amorphous ternary oxide containing indium and gallium in a mole ratio of 2 to 1, O atom (bonded to 2 In and 1 Ga; 1.50 Å from the defect) at interstitial H (charge -1; as a hydroxyl; nearest metals Ga at 2.4 Å, In at 2.5 Å, In at 2.7 Å, In at 2.7 Å and In at 2.8 Å) by HSE06 on r2SCAN geometries (remark: such values missed their lab check; a learned potential made the glass; metals trap two of the electrons, and in HSE06 such forms are almost never as stable as charge +1) -> ¹⁷O quadrupolar coupling constant C_Q 3.69 MHz
AcBbA BcCaB to AcBbA CaAbC sliding transition in a bilayer of α-In2Se3-type In2S3 with the fourfold sides facing, under a vertical pressure of 2 GPa, sites lettered from the bottom, anions in capitals by optB86b-vdW (remark: not checked against measurements; a layer's own planes slip at some shifts, so it may keep its form only by symmetry) -> in-plane lattice parameter a constrained to the monolayer value 3.882 Å, Δ(V_vac,top − V_vac,bottom) -31.2 mV, magnitude of ΔP_2D/2 on switching (out-of-plane dipole per unit area) 0.138 pC/m
hydroxylated α-Al2O3(0001), with 15.3 bridging OH per nm², reaction O-H* + O-SiH(NMe2)2* → (O)2SiH(NMe2)* + HNMe2 (later ligand exchange; following O-H* + SiH(NMe2)3 → O-SiH(NMe2)2* + HNMe2; the grafted Si is bonded to one O of the surface), 1.37 nm² cell by transition-state theory on r2SCAN+rVV10 (remark: this method missed its lab check on barriers; a higher saddle may lie on the way; a lower path may exist) -> log10 of the rate constant in s⁻¹ at 100 °C 1.7, log10 of the rate constant in s⁻¹ at 200 °C 4.0, log10 of the rate constant in s⁻¹ at 300 °C 5.4, log10 of the rate constant in s⁻¹ at 400 °C 6.4
amorphous ternary oxide containing indium and gallium in a mole ratio of 1 to 1, Ga atom (neighbours O at 1.81, 1.83, 1.84 and 1.89 Å; nearest metal In at 2.97 Å; 2.3 Å from the defect) at an O vacancy (charge +2; the missing O was bonded to 1 In and 2 Ga; nearest metals Ga at 2.2 Å, Ga at 2.3 Å, In at 2.5 Å, Ga at 2.8 Å and Ga at 3.6 Å) by r²SCAN (remark: not checked against measurements; a learned potential made the glass; without the cell's charged background, about 0.2 eV higher per unit of positive charge; with the core hole its sign may differ) -> initial-state Ga 1s core-level shift (CLS) from the mean Ga binding energy in the defect-free film 0.70 eV, ΔE_B(Ga 1s, initial state) with respect to the same site in the defect-free cell 0.78 eV
amorphous ternary oxide containing indium and gallium in a mole ratio of 1 to 2, Ga atom (neighbours O at 1.80, 1.81, 1.83 and 1.93 Å; nearest metal Ga at 2.82 Å; 2.68 Å from the defect) at an O vacancy (charge +2; the missing O was bonded to 2 Ga; nearest metals Ga at 1.9 Å, Ga at 2.7 Å, Ga at 2.8 Å, In at 2.8 Å and Ga at 3.1 Å) by LAK on r2SCAN geometries (remark: such values missed their lab check; a learned potential made the glass) -> ⁷¹Ga quadrupole coupling C_Q (eQV_zz/h) 24.8 MHz, electric-field-gradient (EFG) asymmetry η 0.27
InP (space group F-43m), Mn on In's site at the P core of the perfect 60° dislocation, Burgers vector 1/2⟨110⟩, line along ⟨110⟩, glide plane (111), core structure: glide set, with a 5/7 ring and a single period, one defect per 16.7 Å of line by HSE06 on r2SCAN geometries (remark: not checked against measurements) -> most stable charge state at the dislocation core with the Fermi level 63% of the way up the gap 2 e, equilibrium charge state q in the bulk for E_F = E_VBM + 63% of E_g -1 e, (0/-1) transition level above the bulk valence band maximum for the defect in bulk material 0.11 eV
monoclinic HfO2(010) sandwiched between TiN(001) electrodes, added O atom (bonded to 6 Ti at 2.18 to 2.21 Å; 4.2 Å into the electrode from the electrode's outer plane) at O on N's site (4.2 Å into the electrode from the electrode's outer plane) in a stack by r²SCAN (remark: one small model of the interface; the stack has a lower, rebuilt form) -> ground-state atoms-in-molecules (AIM) charge on O -1.46 e
zinc-blende GaSb (space group F-43m, No. 216), (V_Sb–Ga_Sb) defect complex, charge -1, atom: Ga with 4 Ga at 2.41 to 2.47 Å, part of the defect by HSE06 ΔSCF on r2SCAN geometries (remark: such values missed their lab check, which had only other elements; one k-point can split like atoms by about 0.3 eV) -> binding-energy shift of the Ga 2p photoemission peak from its position in the defect-free material -1.38 eV
reaction Pt(CH3)2(cod)(g) + 45/4 O2(g) → Pt(s) + 10 CO2(g) + 13/2 H2(g) + 5/2 H2O(g), cod: 1,5-cyclooctadiene by ωB97M-V with measured sublimation enthalpies (remark: this method missed its lab check) -> ΔH(298 K) of reaction -47.44 eV
HfO2 on InGa3Zn2O8 (both amorphous), O atom (bonded to 1 H at 0.96 Å, 1 Ga at 1.85 Å and 1 In at 2.34 Å; bonded to the added H; 3.4 Å into the amorphous InGa3Zn2O8 from the interface) at C on O's site with added H (charge +7; 2.9 Å into the amorphous InGa3Zn2O8 from the interface) in a stack by HSE06 ΔSCF (remark: atoms' shifts narrowly missed their lab check; one small model of the interface; includes a wider rearrangement of the stack; an unsure alignment; atoms move off their sites) -> change in the same atom's O 1s binding energy on introducing the defect 2.74 eV
gaseous ZnEt(OiPr), name: ethyl(isopropoxo)zinc by binary-encounter-Bethe (BEB) theory on G0W0 levels//ωB97X-D3(BJ) (remark: not checked against measurements) -> total cross section for ionization by electron impact at 70 eV 19.2 Å², total cross section for ionization by electron impact at 100 eV 19.1 Å², total cross section for ionization by electron impact at 200 eV 15.9 Å², total cross section for ionization by electron impact at 500 eV 9.81 Å², total cross section for ionization by electron impact at 1000 eV 6.12 Å²
gaseous ScCl2(NMe2), name: dichloro(dimethylamido)scandium by CCSD(T)//ωB97X-D3(BJ) (remark: not checked against measurements) -> vertical ionisation energy (VIE) 8.99 eV, adiabatic IE 8.35 eV, vertical EA 0.81 eV, EA_ad 1.02 eV, negative-ion vertical detachment energy 1.21 eV
SiN:H (Si-rich, amorphous, H content 13 at.%, model Si52N56H16), reaction Si-H + HCl → Si-Cl + H2 of one molecule with one Si-H bond, at one 1.48 Å bond picked as typical, with the attacked Si bonded to 1 H and 3 N, and the leaving H to 1 Si by transition-state theory on r2SCAN+rVV10 (remark: not checked against measurements; the glass is a bond-switching model; no tunnelling or back reaction) -> log₁₀(k_0/s⁻¹) at 900 °C, with the zero-point term absorbed into the prefactor k_0 13.1
AlOs (space group Pm-3m, No. 221), Ar bound to the Al vacancy, Ar next to 7 Al and 4 Os, one Os atom moved from its own site to a site of Al by r²SCAN -> closest Ar-Al contact 2.45 Å, closest Ar-Os contact 2.83 Å, d(Ar–V_Os) with the vacancy at the nearest ideal Os site 0.46 Å
the reaction CH3Cl* → CH3* + Cl* on Al/Cu-terminated η2-CuAl(001) (axes b < c < a) by RPBE//rev-vdW-DF2 -> intrinsic activation energy of the surface step, from the adsorbed reactant 0.59 eV, transition-state energy referenced to the vapour-phase reactant 0.60 eV
precursor complex in the gas-phase ligand metathesis of Hf(C2H5)2F2 with Zn(C2H5)2 giving Hf(C2H5)3F and Zn(C2H5)F, singlet by ωB97M-V//ωB97X-D3(BJ) (remark: not checked against measurements) -> ΔH(298 K) relative to separated reactants -27.7 kJ mol⁻¹
amorphous oxide with a metal composition of In:Ga:Zn = 1:4:1, Ga atom (bonded to 4 O; 3.34 Å from the defect) at an O vacancy with one H 2.6 Å away (charge -1; as H on metal; the missing O was bonded to 1 In and 2 Ga; the metals nearest to the vacant site are Ga at 1.4 Å, In at 1.9 Å, Ga at 2.1 Å, Zn at 3.1 Å and Ga at 3.4 Å) by LAK on r2SCAN geometries (remark: such values missed their lab check; a learned potential made the glass; metals trap two of the electrons, and in HSE06 such forms are almost never as stable as charge +1) -> ⁷¹Ga quadrupole coupling C_Q (eQV_zz/h) -15.9 MHz
wurtzite OZn, (Si_Zn–Cu_Zn) defect complex, in its lowest form at each charge by HSE06 (remark: not checked against measurements) -> defect relaxation volume in charge state +1 at E_F = E_VBM 0.6 Å3, charge-state +1 relaxation volume, Fermi level pinned to the conduction band edge 3.2 Å3, strain derivative of the defect formation energy, dE_f/dε, for biaxial tension in the (001) plane, q = +1, E_F at the VBM -21 meV/%, dE_f/dε for uniaxial stress ∥ [100] (ε > 0 in tension, q = +1, E_F = E_VBM, min. over orientations) -28 meV/%, maximum strain derivative of the defect formation energy over orientations, uniaxial tension along [100], charge state +1, Fermi level at the VBM 9 meV/%
diamond-cubic Ge (space group Fd-3m, No. 227), (C_Ge–Bi_Ge) defect complex, net spin 0 μB at charge +1 and 1 μB at charge 0 by r²SCAN -> generalized coordinate change ΔQ, charge states +1/0 2.80 amu^½ Å, maximum atomic displacement between charge states +1 and 0 0.27 Å
bare Al(111) substrate, ordered monolayer of the phosphonic acid C8H19O3P (R-PO(OH)2 → RPO3H* + ½ H2, R = octyl), 3.63 molecules per nm², 1 per cell by BEEF-vdW on rev-vdW-DF2 geometries (remark: not checked against measurements) -> bare-substrate work function 4.29 eV
antipolar Pbca phase of HfO2 with Si and Ce substituted on 6.25% and 6.25% of the cation sites, respectively, stress-free, one quasi-random Hf28Si2Ce2O64 cell by r2SCAN+rVV10 -> effective number of nearest neighbors of O 3.1, average bond length of O 2.085 Å
a single Co adatom on Cu(110) under 1.5% of biaxial compression by transition-state theory on r2SCAN+rVV10 (remark: not checked against measurements; the prefactor is assumed, and may be tenfold off) -> k_ex per path, adatom ↔ surface atom (T = 25 °C) 7.1e+06 s⁻¹, k_ex per path, adatom ↔ surface atom (T = 100 °C) 9.6e+07 s⁻¹, k_ex per path, adatom ↔ surface atom (T = 250 °C) 1.9e+09 s⁻¹, k_ex per path, adatom ↔ surface atom (T = 400 °C) 9.7e+09 s⁻¹
bare (010) face of beta-Ga2O3, surface Ga atom (bonded to 4 O; 0.3 Å below the adsorbate-free surface's top heavy atom) beside intact adsorbed hexafluoroacetylacetone (enol), coverage 0.73 per nm² by r2SCAN ΔSCF on r2SCAN+rVV10 geometries (remark: its lab check passed, but had no case like this; the surface is metastable, as it has a lower form; at best metastable, as a reacted form is lower; a bond of the surface opens) -> binding energy offset of the gallium 2p3/2 photoemission peak from the substrate's own peak 0.43 eV, Ga 2p3/2 initial-state shift vs. the substrate line 0.44 eV, screening component of the substrate-referenced gallium 2p3/2 binding-energy shift -0.01 eV
tetragonal (P42/nmc) HfO2 doped with Mg on 3.12% of the cation sites, with compensating vacancies on 1.56% and uncompensated vacancies on 3.12% of the O sites, stress-free, one quasi-random Hf31MgO61 cell by r2SCAN+rVV10 (remark: this method missed its lab check; the tetragonal cell is distorted, and is tetragonal only on average; the cell is held, and may deform if free; linear only in small fields; functionals disagree widely; the atoms moved further after the cell was relaxed, which leaves some stress) -> tr(ε^S)/3 (static, relative) 35.3, minimum principal value of the static relative permittivity tensor at fixed strain 18.9, second-largest principal static permittivity at constant strain 33.2, highest principal static k value at fixed strain 53.9